At the DFT-PBEsol level, Lu3Ni2Ge3 (Cmcm) (r2SCAN-relaxed structure, a < b < c) shows a ballistic conductance per area (across the (001) plane) of 0.201 ×10¹⁵ S/m², a ballistic conductance per area (across the (100) plane) of 0.325 ×10¹⁵ S/m², a ballistic conductance per area (across the (010) plane) of 0.274 ×10¹⁵ S/m², a ballistic conductance per area (across the (110) plane) of 0.318 ×10¹⁵ S/m², a ballistic conductance per area (across the (101) plane) of 0.315 ×10¹⁵ S/m² and a ballistic conductance per area (across the (011) plane) of 0.251 ×10¹⁵ S/m². According to DFT-r2SCAN, Y3Rh3Ga8 (Immm) (r2SCAN-relaxed structure, a < b < c) has a ballistic conductance per area (across the (001) plane) of 0.269 ×10¹⁵ S/m², a ballistic conductance per area (across the (100) plane) of 0.382 ×10¹⁵ S/m², a ballistic conductance per area (across the (010) plane) of 0.423 ×10¹⁵ S/m², a ballistic conductance per area (across the (110) plane) of 0.390 ×10¹⁵ S/m², a ballistic conductance per area (across the (101) plane) of 0.380 ×10¹⁵ S/m² and a ballistic conductance per area (across the (011) plane) of 0.382 ×10¹⁵ S/m². At the LAK level, K3Au5In (Imma) (at the r2SCAN equilibrium geometry, lattice constants ordered a < c < b) shows a ballistic conductance per area (across the (001) plane) of 0.156 ×10¹⁵ S/m², a ballistic conductance per area (across the (100) plane) of 0.236 ×10¹⁵ S/m², a ballistic conductance per area (across the (010) plane) of 0.160 ×10¹⁵ S/m², a ballistic conductance per area (across the (110) plane) of 0.236 ×10¹⁵ S/m², a ballistic conductance per area (across the (101) plane) of 0.211 ×10¹⁵ S/m² and a ballistic conductance per area (across the (011) plane) of 0.157 ×10¹⁵ S/m². At the DFT-r2SCAN level, fcc calcium (remark: not checked against measurements) shows a ballistic conductance per area (across the (001) plane) of 0.618 ×10¹⁵ S/m², a ballistic conductance per area (across the (110) plane) of 0.582 ×10¹⁵ S/m², a ballistic conductance per area (across the (111) plane) of 0.576 ×10¹⁵ S/m² and a ballistic conductance per area (mean over all planes) of 0.590 ×10¹⁵ S/m². According to DFT-HSE06, MgAl2 (I4_1/amd) (remark: not checked against measurements) has a ballistic conductance per area (across the (001) plane) of 0.923 ×10¹⁵ S/m², a ballistic conductance per area (across the (100) plane) of 1.00 ×10¹⁵ S/m², a ballistic conductance per area (across the (110) plane) of 1.04 ×10¹⁵ S/m², a ballistic conductance per area (across the (101) plane) of 1.00 ×10¹⁵ S/m², a ballistic conductance per area (across the (111) plane) of 1.04 ×10¹⁵ S/m² and a ballistic conductance per area (mean over all planes) of 0.989 ×10¹⁵ S/m². According to r²SCAN + SOC, Ba3Pt4Al4 (Cmcm) (after r2SCAN structural relaxation, unit cell with b < a < c) has a ballistic conductance per area (across the (001) plane) of 0.211 ×10¹⁵ S/m², a ballistic conductance per area (across the (100) plane) of 0.220 ×10¹⁵ S/m², a ballistic conductance per area (across the (010) plane) of 0.164 ×10¹⁵ S/m², a ballistic conductance per area (across the (110) plane) of 0.202 ×10¹⁵ S/m², a ballistic conductance per area (across the (101) plane) of 0.222 ×10¹⁵ S/m² and a ballistic conductance per area (across the (011) plane) of 0.190 ×10¹⁵ S/m². According to r²SCAN + SOC, ScPtZn (Cmcm) (r2SCAN structure, axes a < c < b) has a ballistic conductance per area (across the (001) plane) of 0.525 ×10¹⁵ S/m², a ballistic conductance per area (across the (100) plane) of 0.586 ×10¹⁵ S/m², a ballistic conductance per area (across the (010) plane) of 0.409 ×10¹⁵ S/m², a ballistic conductance per area (across the (110) plane) of 0.569 ×10¹⁵ S/m², a ballistic conductance per area (across the (101) plane) of 0.555 ×10¹⁵ S/m² and a ballistic conductance per area (across the (011) plane) of 0.489 ×10¹⁵ S/m². According to DFT-r2SCAN, LaCu4P3 (P4/nmm) (r2SCAN structure) has a ballistic conductance per area (across the (001) plane) of 0.173 ×10¹⁵ S/m², a ballistic conductance per area (across the (100) plane) of 0.221 ×10¹⁵ S/m², a ballistic conductance per area (across the (110) plane) of 0.240 ×10¹⁵ S/m², a ballistic conductance per area (across the (101) plane) of 0.231 ×10¹⁵ S/m² and a ballistic conductance per area (across the (111) plane) of 0.244 ×10¹⁵ S/m².